Simulation summary

According to CCSD(T)//ωB97X-D3(BJ), the appearance of Cl⁺ from gaseous IrCl(CO)₂ under electron impact (co-products: Ir(CO)₂ + 2 e⁻) (remark: not checked against measurements) has a 0 K thermochemical threshold energy of 16.83 eV.